Computed values

| formula | symmetry | theory | formation enthalpy [eV per atom] |
|---|---|---|---|
| HfThSb | I4/mmm, no. 139 | r2SCAN+rVV10 | -0.69 |
| AuLaSi | P-6m2, no. 187 | r2SCAN+rVV10 | -0.92 |
| VNbCs2O6 | P2_1, no. 4 | DFT-r2SCAN | -2.64 |
| GaCu6Ir | Fm-3m, no. 225 | DFT-r2SCAN | -0.01 |
| BeIr2B2 | P6_3/mmc, no. 194 | DFT-r2SCAN | -0.28 |
| Hg3PCl3 | P-3m1, no. 164 | DFT-r2SCAN | -0.60 |
| RuPa | Pm-3m, no. 221 | DFT-PBE | -0.33 |
| IrLa | Fm-3m, no. 225 | DFT-PBE | -0.45 |